Compound	Space group	System	Theory	N(E) within ~0.2 eV of E$_F$ [states/eV per atom]
Ta$_2$NbN$_3$(010) slab	Amm2, No. 38	slab thickness = 5.9 Å	DFT (PBE)	0.561
In2AsBi	P4mm	sheet, 2 layers	DFT (r2SCAN)	0.144